Experimentally, ZnS (phase not stated) has a defect level above the valence band of 550 meV (for P, acceptor). Calculations on a substitutional phosphorus impurity at the sulfur site (PS) in zincblende zinc(II) sulfide (spin magnetic moments of 1 and 0 μB in charge states 0 and -1, respectively) with HSE06 yield a charge-state transition level (−/0) referenced to the VBM of 0.83 eV and a charge-state transition level (−/0) under the CBM of 2.54 eV.

With HSE06 + a hydrogenic model with r2SCAN's band mass, we obtain for Cl on Te's site in BiSbTe3 in P2/m (an ordered alloy, on the 1e site with 2 Sb + 4 Bi neighbours at a mean 3.23 Å) (remark: an unsure finite-size correction; spin-orbit coupling matters here, and is left out; this method missed its lab check) a charge-state transition level (0/+) referenced to the VBM of 0.63 eV and a charge-state transition level (0/+) under the CBM of 0.00 eV.

With HSE06, we obtain for a substitutional phosphorus impurity at the oxygen site (PO) in alpha-gallia (remark: the host's gap may be too narrow; not checked against measurements) a charge-state transition level (3+/5+) referenced to the VBM of 2.62 eV and a charge-state transition level (3+/5+) under the CBM of 2.01 eV.

With r²SCAN, we obtain for N on O's site in HfSiO4 in I41/amd (net spin 1 μB at charge +2 and 0 μB at charge +1, in a metastable form at charge +1) (remark: one charge is never the lowest (negative U); the same atoms are lower as another defect; this method missed its lab check) a charge-state transition level (+/2+) referenced to the VBM of 0.64 eV and a charge-state transition level (+/2+) under the CBM of 5.35 eV.

Calculations on P on C's site next to interstitial C in 4H-SiC in P63mc (on the hexagonal site of C, net spin 0 μB at charge +1 and 1 μB at charge 0) with r²SCAN (remark: may be a broken-symmetry spin state; it has rearranged away from the named sites; this method missed its lab check) yield a charge-state transition level (0/+) referenced to the VBM of 1.80 eV and a charge-state transition level (0/+) under the CBM of 0.80 eV.

Calculations on a tin–phosphorus defect pair (SnIn–PIn) in zincblende indium monophosphide (ground-state configuration in each charge state) with r²SCAN (remark: the pair may not be bound) yield a charge-state transition level (2+/3+) referenced to the VBM of 0.25 eV, a dε(+3/+2)/dP, referenced to the VBM of 7 meV/GPa and a pressure coefficient of E_C − ε(+3/+2) of 79 meV/GPa.

With r2SCAN+rVV10 with HSE06 band edges, we obtain for a substitutional chromium impurity at the magnesium site (CrMg) in ZnMgSe2 in P-4m2, No. 115 (alloy with an ordered atomic arrangement) (remark: less sure for a partly filled d or f shell; the host's gap may be too narrow; this method missed its lab check) a charge-state transition level (0/+) referenced to the VBM of 1.08 eV, a charge-state transition level (0/+) under the CBM of 1.86 eV, a charge-state transition level (−/0) referenced to the VBM of 2.42 eV and a charge-state transition level (−/0) under the CBM of 0.52 eV.

Calculations on a substitutional lithium impurity at the germanium site (LiGe) in quartz-type germanium oxide with r2SCAN with HSE06 band edges (remark: not converged with the cell's size; the host's gap may be too narrow; the carriers probably lie mostly on the host's atoms) yield a charge-state transition level (2+/3+) referenced to the VBM of 1.71 eV and a charge-state transition level (2+/3+) under the CBM of 3.77 eV.

Calculations on a molybdenum interstitial defect (Mo_{i}) in AlInP2 in P-4m2, No. 115 with G0W0@r2SCAN + r2SCAN relaxation energies (remark: a lower state may be missing; less sure for a partly filled d or f shell; not converged with the cell's size; not checked against measurements) yield a charge-state transition level (0/+) referenced to the VBM of 1.25 eV.

With HISS, we obtain for a vacant aluminum site (VAl) in theta-aluminium oxide (Al site, CN = 4 (O), d_avg = 1.77 Å, M = 2 μB (q = -1), 1 μB (q = -2), metastable at q = -1) (remark: this method missed its lab check) a charge-state transition level (2−/−) referenced to the VBM of 2.18 eV and a charge-state transition level (2−/−) under the CBM of 5.65 eV.

Calculations on a zirconium–zirconium defect pair (ZrAl–ZrAl) in wurtzite aluminium nitride (ground-state configuration in each charge state) with DD-r2SCAN (remark: the spin is unsure; not checked against measurements) yield a charge-state transition level (−/0) referenced to the VBM of 5.38 eV, a dε(0/-1)/dP, referenced to the VBM of 6 meV/GPa and a pressure coefficient of E_C − ε(0/-1) of 37 meV/GPa.

Calculations on monolayer puckered SnSe (free-standing) containing F_Se with r2SCAN+rVV10 + SOC (remark: an unsure charge correction; such values missed their lab check) yield a charge-state transition level (2−/−) referenced to the VBM of 1.52 eV, a charge-state transition level (2−/−) under the CBM of -0.22 eV and a defect level ε(-1/-2) with respect to the vacuum level of -3.12 eV.

Calculations on a vacancy of Te in zinc-blende CdTe in F-43m (in its lowest form at each charge) with HSE06 (remark: not checked against measurements) yield a charge-state transition level (0/2+) referenced to the VBM of 1.15 eV, a dε(+2/0)/dP, referenced to the VBM of -184 meV/GPa and a pressure coefficient of E_C − ε(+2/0) of 270 meV/GPa.

Calculations on a zinc–aluminum defect pair (ZnSi–AlSi) in diamond cubic elemental silicon (ground-state configuration in each charge state) with r²SCAN yield a charge-state transition level (−/0) referenced to the VBM of 0.08 eV, a dε(0/-1)/dP, referenced to the VBM of -3 meV/GPa and a pressure coefficient of E_C − ε(0/-1) of -14 meV/GPa.

Calculations on a palladium interstitial defect (Pd_{i}) in ceria (cerium(IV) oxide) in Fm-3m, No. 225 with r2SCAN with HSE06 band edges (remark: a lower state may be missing; less sure for a partly filled d or f shell; r2SCAN misplaces the host's 4f levels; the host's gap may be too narrow) yield a charge-state transition level (+/2+) referenced to the VBM of 2.13 eV and a charge-state transition level (+/2+) under the CBM of 1.50 eV.

Calculations on Si on Ge's site next to a vacancy of Ge in diamond-cubic Ge in Fd-3m (net spin 0 μB at charge 0 and 1 μB at charge -1, in a metastable form at charge -1) with HISS (remark: the spin is unsure; the pair isn't bound at some charges; this method missed its lab check) yield a charge-state transition level (−/0) referenced to the VBM of 0.27 eV and a charge-state transition level (−/0) under the CBM of 0.79 eV.

Calculations on a cobalt interstitial defect (Co_{i}) in orthorhombic lead zirconium oxide with r2SCAN with HSE06 band edges (remark: a lower state may be missing; less sure for a partly filled d or f shell; a charge may not be stable; the host's gap is unsure) yield a charge-state transition level (3+/4+) referenced to the VBM of 0.53 eV, a charge-state transition level (3+/4+) under the CBM of 3.33 eV, a charge-state transition level (0/+) referenced to the VBM of 3.02 eV, a charge-state transition level (0/+) under the CBM of 0.83 eV, a charge-state transition level (−/0) referenced to the VBM of 3.21 eV and a charge-state transition level (−/0) under the CBM of 0.64 eV.

With r²SCAN, we obtain for Hf on Y's site in cubic Y2O3 in Ia-3 (on the Y site with 6 O neighbours at a mean 2.28 Å, net spin 1 μB at charge 0 and 0 μB at charge -1, in a metastable form at charge -1) (remark: one charge would lose its carrier to a band; the host itself traps this carrier about as well; this method missed its lab check) a charge-state transition level (−/0) referenced to the VBM of 4.84 eV and a charge-state transition level (−/0) under the CBM of -0.17 eV.

Calculations on N on O's site in anatase TiO2 in I41/amd (net spin 2 μB at charge +3 and 1 μB at charge +2, in a metastable form at charge +2) with HSE06 (remark: one charge is never the lowest (negative U)) yield a charge-state transition level (2+/3+) referenced to the VBM of 2.10 eV and a charge-state transition level (2+/3+) under the CBM of 1.57 eV.

As measured, GaAs (F-43m) has a defect level above the valence band of 0.35 eV (for Ni, acceptor). With r²SCAN, we obtain for a substitutional nickel impurity at the gallium site (NiGa) in zincblende gallium monoarsenide (ground-state configuration in each charge state) a charge-state transition level (−/0) referenced to the VBM of 0.32 eV, a dε(0/-1)/dP, referenced to the VBM of 5 meV/GPa and a pressure coefficient of E_C − ε(0/-1) of 105 meV/GPa.

Calculations on a substitutional nitrogen impurity at the oxygen site (NO) in B-niobia (occupying 8f with 2 Nb neighbours at an average 1.94 Å) with r2SCAN with HSE06 band edges (remark: an unsure finite-size correction; the host's gap is unsure; this method missed its lab check) yield a charge-state transition level (5+/7+) referenced to the VBM of 1.52 eV and a charge-state transition level (5+/7+) under the CBM of 2.54 eV.

Calculations on K on Al's site in Al7BN8 in Cm (an ordered alloy, on the 4b site with 4 N neighbours at a mean 1.90 Å) with HSE06 (remark: a lower state may be missing; the host's gap may be too narrow) yield a charge-state transition level (2−/−) referenced to the VBM of 1.96 eV and a charge-state transition level (2−/−) under the CBM of 3.09 eV.

With DD-RSH-CAM, we obtain for interstitial As in h-BN in P63/mmc (remark: a lower state may be missing; this method missed its lab check) a charge-state transition level (3−/−) referenced to the VBM of 5.39 eV and a charge-state transition level (3−/−) under the CBM of 1.34 eV.

With r²SCAN, we obtain for C on Si's site next to Ti on Si's site in β-Si3N4 in P63/m (net spin 1 μB at charge +1 and 0 μB at charge 0, in a metastable form at charge 0) (remark: this method missed its lab check) a charge-state transition level (0/+) referenced to the VBM of 0.57 eV and a charge-state transition level (0/+) under the CBM of 4.42 eV.

Calculations on an extra Ag atom in porous organosilicate glass (SiCOH) with two methyl groups to three Si (ensemble mean over amorphous models, lowest-energy site in each) with r²SCAN (remark: not checked against measurements; the glass is a bond-switching model; inside a band) yield a charge-state transition level (+/2+) referenced to the VBM of -0.73 eV.

Calculations on a titanium interstitial defect (Ti_{i}) in Zn3MgSe4 in P-43m, No. 215 (alloy with an ordered atomic arrangement) with r2SCAN with HSE06 band edges (remark: a lower state may be missing; less sure for a partly filled d or f shell; an unsure finite-size correction; a charge may not be stable; the host's gap may be too narrow) yield a charge-state transition level (2+/3+) referenced to the VBM of 0.38 eV and a charge-state transition level (2+/3+) under the CBM of 2.26 eV.

With dielectric-dependent range-separated hybrid r2SCAN, we obtain for a single nickel adatom on a free-standing 2H-WS2 monolayer compressed biaxially by 2% (remark: such values missed their lab check) a charge-state transition level (0/+) referenced to the VBM of 0.61 eV, a charge-state transition level (0/+) under the CBM of 2.51 eV and a defect level ε(+1/0) with respect to the vacuum level of -5.75 eV.

Calculations on isolated manganese adatom on an unsupported 2H-MoS2 monolayer with r2SCAN+rVV10 + SOC (remark: such values missed their lab check) yield a charge-state transition level (+/2+) referenced to the VBM of -0.44 eV, a charge-state transition level (+/2+) under the CBM of 2.17 eV, a defect level ε(+2/+1) with respect to the vacuum level of -6.56 eV, a charge-state transition level (0/+) referenced to the VBM of 1.28 eV, a charge-state transition level (0/+) under the CBM of 0.45 eV and a defect level ε(+1/0) with respect to the vacuum level of -4.84 eV.

With r²SCAN, we obtain for C on O's site next to Sr on Hf's site in monoclinic HfO2 in P21/c (in its lowest form at each charge) (remark: its two charges lie on unlike sites or axes; not checked against measurements) a charge-state transition level (2−/−) referenced to the VBM of 2.88 eV, a dε(-1/-2)/dP, referenced to the VBM of 2 meV/GPa and a pressure coefficient of E_C − ε(-1/-2) of 4 meV/GPa.

With DD-RSH-CAM, we obtain for a substitutional gold impurity at the aluminum site (AuAl) in zincblende aluminium antimonide (remark: spin-orbit coupling matters here, and is left out; may be too deep; less sure for a partly filled d or f shell) a charge-state transition level (−/0) referenced to the VBM of 0.49 eV, a charge-state transition level (−/0) under the CBM of 1.30 eV, a charge-state transition level (2−/−) referenced to the VBM of 0.86 eV and a charge-state transition level (2−/−) under the CBM of 0.93 eV.

With r2SCAN with HSE06 band edges, we obtain for a cobalt interstitial defect (Co_{i}) in zirconium(IV) silicate in I41/amd, No. 141 (remark: a lower state may be missing; less sure for a partly filled d or f shell; an unsure finite-size correction; the host's gap may be too narrow) a charge-state transition level (2+/3+) referenced to the VBM of 1.63 eV and a charge-state transition level (2+/3+) under the CBM of 4.82 eV.

Calculations on a substitutional germanium impurity at the sulfur site (GeS) in orthorhombic antimony(III) sulfide (4c site, 3-fold coordinated by antimony, average site–Sb distance 2.75 Å) with HSE06 yield a charge-state transition level (2+/4+) referenced to the VBM of 0.71 eV, a charge-state transition level (2+/4+) under the CBM of 1.13 eV, a charge-state transition level (0/2+) referenced to the VBM of 0.99 eV, a charge-state transition level (0/2+) under the CBM of 0.85 eV, a charge-state transition level (2−/0) referenced to the VBM of 1.27 eV and a charge-state transition level (2−/0) under the CBM of 0.57 eV.